How well do first-principles methods describe cubic Laves phase LaAl2 (Fd-3m)?

Superconducting temperature. Calculations give 3.5 K with r²SCAN, by McMillan's formula, 2.8 K with anisotropic Eliashberg theory in PBEsol, 3.1 K with r2SCAN, 2.8 K with isotropic Eliashberg theory in PBEsol, 3.2 K with anisotropic Eliashberg theory in r²SCAN, 3.1 K with isotropic Eliashberg theory in r²SCAN and 3.6 K with r²SCAN, by Allen and Dynes formula. In the lab it is 3.23 K.

Bulk modulus. Calculations give 66.91 GPa with PBE, 73.5 GPa with revPBE+D3, 71.6 GPa with r²SCAN+D4, 70.2 GPa with vdW-DF3-opt2, 70.99 GPa with vdW-DF-cx, 69.8 GPa with SCAN, 70.6 GPa with PBE0, 67.4 GPa with r²SCAN, Reuss's bound at 300 K, 72.66 GPa with LDA, 71.9 GPa with r²SCAN0, 72.3 GPa with revTPSS, 71.61 GPa with PBEsol, 70 GPa with r2SCAN and 61.56 GPa with PET-OMAD-S (machine-learned potential). Measurements give 69 GPa.

Formation energy. Calculations give -0.542 eV/atom with r2SCAN, -0.482 eV/atom with rVV10, -0.54 eV/atom with the RPA on formation and cohesion (on PBEsol's orbitals), -0.501 eV/atom with PBE, -0.594 eV/atom with PBE0, -0.506 eV/atom with PBEsol, -0.516 eV/atom with vdW-DF-cx, -0.509 eV/atom with revTPSS, -0.571 eV/atom with r²SCANh, -0.489 eV/atom with PW91, -0.574 eV/atom with HSE06, -0.578 eV/atom with B3LYP, -0.54 eV/atom with r²SCAN+D4 and -0.507 eV/atom with LDA. Experiment gives -150.7 kJ/mol, or -0.5206 eV/atom (formation enthalpy), -36 kcal/mol, or -0.52 eV/atom (formation enthalpy, 298 K) and -150.62 kJ/mol, or -0.52037 eV/atom (formation enthalpy, 298 K).